Simulation summary

crystal & symmetry & system & method & result \\
\hline
SnSi5 & P3m1 & +1% biaxial strain in the (0001) plane & DFT-PBE & strain energy 2.428 meV atom⁻¹; average of the two in-plane principal stresses (tension taken as positive) 1.675 GPa \\
PbZnSe2 & P63mc & - & WC & calculated bandgap energy 0.78 eV \\